First-principles data

formula; system; theory; remark; result
amino-functionalized (001) facet of monoclinic-phase HfO2, carrying 3.8 NH2 bridges and 3.8 OH bridges per nm²; "O atom (in C5HF6O2; bonded to C; accepting an H bond from O) of reacted hexafluoroacetylacetone (enol) (split into C5HF6O2 (on Hf) and H (on O)), adsorbate coverage of 0.95 per nm²"; r2SCAN+rVV10; "the surface is metastable, as it has a lower form; other products may be lower"; "bond length O-C 1.24 Å; hydrogen-bond length from H to its acceptor (accepted from O) 1.54 Å; height above the adsorbate-free surface's top heavy atom 2.0 Å"
bare Mo(110); "O atom (in C14H20HfO; bonded to C and Hf) of reacted Hf(MeCp)2Me(OMe) (rearranged), coverage 0.65 per nm²"; r2SCAN+rVV10; other products may be lower; "bond length O-C 1.39 Å; bond length O-Hf 1.92 Å; height above the adsorbate-free surface's top heavy atom 3.9 Å"